First-principles data

When aqueous [Pd(C6H4N3)(H2O)3]⁺ (square planar, singlet, ligand bound by 1 ring N; ligand, in any protonation state: benzotriazole) is calculated with B3LYP-D4/C-PCM with 12 explicit outer waters, the mean bond length from Pd to the ligand's ring N is 1.970 Å, the mean bond length from Pd to water is 2.053 Å, the number of hydrogen bonds donated to the outer waters is 4 and the number of hydrogen bonds accepted from the outer waters is 3.